First-principles data

Task: estimate the r2SCAN on HSE06 geometries result for interstitial H next to interstitial O in alpha-quartz SiO2 [P3221] (charge 0, spin 1/2, about C1 symmetry, nucleus: O with 2 Si at 1.64 to 1.68 Å, 2.08 Å from the atom with the most spin).
Answer: ¹⁷O C$_Q$ 4.27 MHz and atomic spin population (Voronoi partitioning) 0.259 electrons

Q: What does r2SCAN on HSE06 geometries give for a native oxygen interstitial complexed with a native oxygen interstitial in alpha-Al$_2$O$_3$ [R$\bar{3}$c] (charge +2, spin 1, about C1 symmetry, nucleus: O with 1 O at 1.38 Å and 2 Al at 1.84 to 1.85 Å, part of the defect, 2.07 Å from the atom with the most spin)?
A: The ¹⁷O C$_Q$ is -15.9 MHz and the atomic spin population (Voronoi partitioning) is 0.231 electrons.